DFT results

amorphous HfO2 with an unpassivated surface, etch step ClF3(g) → ClF (near the surface, with no covalent bond to it) + F (on 1 Hf) + F (on 1 O) (ClF3 breaking its Cl-F bond), 1.19 nm² cell by ωB97M-V//r2SCAN+rVV10 (remark: not checked against measurements; one patch of a glass that a learned potential made) -> reaction energy relative to the separated reactants -2.70 eV